Calculated properties

Task: estimate the HLE17 result for Te substituting for Sb (site 3 of 4) in Al8PAs3Sb4 (R3m) (25% Te).
Answer: calculated maximum bandgap in the neighbourhood of the Fermi energy 0.918 eV and calculated energy gap between occupied and unoccupied states 0.000 eV

Q: What does r²SCAN+D4 give for a (010) slab of Al<sub>3</sub>BNP<sub>3</sub> (Cm, No. 8) (5.2 Å thick)?
A: The VBM depth below vacuum is 5.3 eV.

Q: What does DFT-PBEsol give for a (110) slab of Ni<sub>5</sub>Fe (Pmmm, No. 47) (4.0 Å thick)?
A: The net spin moment is 1.0 μB/atom.

Q: What does DFT-HSE06 give for Sn2Ge3SiN8 (R3m)?
A: The calculated maximum bandgap in the neighbourhood of the Fermi energy is 2.813 eV and the calculated energy gap between occupied and unoccupied states is 2.813 eV.

Task: estimate the DFT-HSE06 result for an Ir dopant on a Co site in Pt<sub>7</sub>Co (Fm-3m, No. 225) (1/4 substitution) (remark: doubtful).
Answer: net μ<sub>spin</sub> per cell 21.75 Bohr magnetons

Q: What does DFT (LDA) give for a neutral missing Be atom (site 1 of 2) in Be<sub>2</sub>H<sub>3</sub>BO<sub>5</sub> (P1, No. 1) (33-atom supercell, referenced to the pure elements) (remark: doubtful: it includes the strain energy of another functional's geometry)?
A: The energy of formation is 10.4 eV.

Q: What does DFT-r2SCAN give for a Ge dopant on an Al site (14-fold site) in Al<sub>3</sub>V<sub>2</sub> (C2/m, No. 12) (11.1% Ge doping) (remark: doubtful: the average over energy may be far from the value at the Fermi level itself, and can even change the other way)?
A: The mean density of states in a window of roughly ±0.4 eV centred on E<sub>F</sub> is 0.428 states/eV per atom.

Q: What does DFT-r2SCAN give for a Ca dopant on a Ni site in L12 SnNi<sub>3</sub> (16.7% Ca doping)?
A: The mean density of states in a window of roughly ±0.4 eV centred on E<sub>F</sub> is 0.741 states/eV per atom.

Q: What does WC give for Zn<sub>6</sub>Ag<sub>5</sub>CuSr<sub>6</sub> (P-62m, No. 189) (remark: doubtful: it includes the strain energy of another functional's geometry)?
A: The ΔE<sub>mix</sub> vs. P-62m SrAgZn and P-62m SrCuZn is -4.453 meV/atom.

Q: What does optB88-vdW give for a neutral missing La atom in Ru<sub>2</sub>LaSb<sub>2</sub> (P4/nmm, No. 129) (30-atom supercell, referenced to the pure elements) (remark: doubtful: it includes the strain energy of another functional's geometry)?
A: The energy of formation is 4.3 eV.

Task: estimate the r²SCAN+SOC result for In<sub>3</sub>Zr<sub>5</sub> (Cmmm, No. 65).
Answer: enthalpy of formation -0.3 eV/atom

Task: estimate the DFT (LDA) result for a (110) slab of Pt<sub>4</sub>Mo<sub>5</sub> (I4/mmm, No. 139) (17.7 Å thick).
Answer: mean density of states in a window of roughly ±0.2 eV centred on E<sub>F</sub> 0.920 states/eV per atom

Q: What does DFT-r2SCAN give for RhNb<sub>3</sub> (Fm-3m, No. 225)?
A: The enthalpy of formation is -0.2 eV/atom.

Task: estimate the DFT-PBEsol result for a neutral missing Ca atom (site 2 of 2) in TaHfCa<sub>2</sub>N<sub>4</sub> (P2/m, No. 10) (supercell of 32 atoms).
Answer: mean density of states in a window of roughly ±0.4 eV centred on E<sub>F</sub> 0.140 states/eV per atom

Task: estimate the r²SCAN+D3(BJ)-ATM result for the (11-20) surface of LaAuO (R-3m) (8.1 Å film).
Answer: surface formation energy 0.9 J/m²

Task: estimate the DFT-PBEsol result for the (11-20) surface of WC-type HfS (P-6m2) (10.1 Å film).
Answer: mean density of states in a window of roughly ±0.2 eV centred on E<sub>F</sub> 0.755 states/eV per atom